Simulation summary

DFT-r2SCAN gives BaYb6Si7O24 [P21/m] an E_hull of 0.0 meV atom⁻¹, an atomization energy per atom of 6.33 eV/atom, a ρ of 5.93 g cm⁻³ and a ΔHf (incl. SOC) of -3.318 eV/atom. r²SCAN+rVV10 predicts that Cs2SrCaBi2 [P-4m2] has a cesium 5p occupation number per atom of 6.0, a VBM-referenced center of mass of the occupied Cs 5p partial DOS of -9.21 eV, a bismuth 6s occupation number per atom of 1.8, a VBM-referenced center of mass of the occupied Bi 6s partial DOS of -9.02 eV, a bismuth 6p occupation number per atom of 4.9 and a VBM-referenced center of mass of the occupied Bi 6p partial DOS of -0.42 eV.